Calculated properties

[RPBE] gallium dangling bond back-bonded to three nitrogen atoms near the interface of HfO2 with the (0001) surface of GaN, 0.7 Å into the GaN from interface 1, the Ga face, (0001), of GaN against HfO2, total charge 0, reaction: Ga-H + H′2 → Ga-H′ + HH′ (remark: one path at one site in one model; not checked against measurements): ETS − EIS = 1.49 eV, activation energy for the reverse reaction, Ea,r = 1.49 eV, reaction energy ΔEr (EFS − EIS) = 0.00 eV
[r2SCAN meta-GGA] C3≡Si• dangling bond near the Al2O3/4H-SiC(0001) interface, 0.9 Å into the 4H-SiC from interface 1, the Si face, (0001), of 4H-SiC against Al2O3, total charge 0, reaction: Si-H → bare Si + H on a nearby anion (remark: one path at one site in one model; the same calculation in HSE06 missed its lab check): ETS − EIS = 2.40 eV, activation energy for the reverse reaction, Ea,r = 0.06 eV, reaction energy ΔEr (EFS − EIS) = 2.34 eV